Simulation summary

r2SCAN run on Zr₃Re₂In (P4/mmm) finished: D_calc = 10.90 g/cc, E_compound − E_competing phases = 28 meV atom⁻¹, N(EF) = 0.55 per eV per atom
r2SCAN run on BaAgH₃ (Pm-3m) finished: D_calc = 5.95 g/cc, E_compound − E_competing phases = 39 meV atom⁻¹, E_coh = 2.73 eV atom⁻¹, N(EF) = 0.04 per eV per atom
r2SCAN run on Ba₂PbCl₆ (Fmm2) finished: D_calc = 4.07 g/cc, E_coh = 4.05 eV atom⁻¹
r2SCAN run on AgBiSbAs₅P₈ (Pnma) finished: D_calc = 4.52 g/cc, E_compound − E_competing phases = 34 meV atom⁻¹, E_coh = 3.07 eV atom⁻¹
r2SCAN run on Dy₂Sc₃S₆ (P-31c) finished: D_calc = 4.62 g/cc, E_compound − E_competing phases = 84 meV atom⁻¹, N(EF) = 0.34 per eV per atom
r2SCAN run on NaAlSiO4 (P63), no spin finished: D_calc = 1.87 g/cc, E_coh = 5.89 eV atom⁻¹ [experimental value: NaAlSiO4 (nepheline (hexagonal), P63): density = 2.61 g/cm³]
r2SCAN run on Cs₂KBi (F-43m) finished: D_calc = 4.53 g/cc, E_compound − E_competing phases = 15 meV atom⁻¹, E_coh = 1.63 eV atom⁻¹
r2SCAN run on CaNiGa2 (Cmcm) finished: D_calc = 5.51 g/cc, E_compound − E_competing phases = 5 meV atom⁻¹, E_coh = 3.63 eV atom⁻¹, N(EF) = 0.45 per eV per atom
r2SCAN run on Ga₃SbO₇ (R3c) finished: D_calc = 5.82 g/cc, E_coh = 4.67 eV atom⁻¹
r2SCAN run on Cu₃VTe₃S (R3m) finished: D_calc = 5.65 g/cc, E_compound − E_competing phases = 2 meV atom⁻¹, E_coh = 3.67 eV atom⁻¹
r2SCAN run on Ta6GaSn (Pm-3) finished: D_calc = 14.77 g/cc, E_compound − E_competing phases = 84 meV atom⁻¹, E_coh = 6.82 eV atom⁻¹, N(EF) = 1.47 per eV per atom
r2SCAN run on AuRhS₂ (R-3m) finished: D_calc = 7.96 g/cc, E_compound − E_competing phases = -71 meV atom⁻¹, E_coh = 4.20 eV atom⁻¹